With SevenNet-l3i5 (machine-learned potential), we obtain for trigonal In3BN4 (No. 156) a minimum optical phonon frequency ω_min at the Γ point (imaginary modes negative) of -355.1 1/cm.
With HSE06@PBE, we obtain for orthorhombic Ga8PAs6Sb (No. 25) (-1% biaxial strain in the (001) plane) a calculated minimum vertical band gap of 1.125 eV.
With PBE, we obtain for tetragonal LaAgTi2O6 (No. 123) (+3.6% biaxial strain in the (001) plane) a calculated band-gap energy of 1.72 eV.
With MACE-MPA-0 (machine-learned potential), we obtain for orthorhombic CuCo2Ge2 (No. 51) (-0.8% biaxial strain in the (100) plane) a strain-induced change in total energy of 1.593 meV per atom and a direction-averaged in-plane stress σ_ip (positive for tension) of -2.503 GPa.
Calculations on cubic Cu3TaSe4 (No. 215) with PBEsol yield a minimum optical phonon frequency ω_min at the Γ point (imaginary modes negative) of 70.99 1/cm.
Calculations on rhombohedral GeSb2Te4 (No. 166) (-1.5% uniaxial strain along [1-100]) with MACE-MPA-0 (machine-learned potential) yield a strain-induced change in total energy of 0.606 meV per atom and a uniaxial stress (tension positive) of -0.420 GPa.
With PBEsol, we obtain for orthorhombic ThSi (No. 62) a bulk elastic modulus of 102 GPa.
With HSE06@PBE, we obtain for cubic LaAlO3 (+1.6% biaxial strain in the (001) plane, other dimensions held) a calculated band-gap energy of 5.00 eV. When unstrained LaAlO3 (amorphous) is measured, the band gap is 5.6 eV.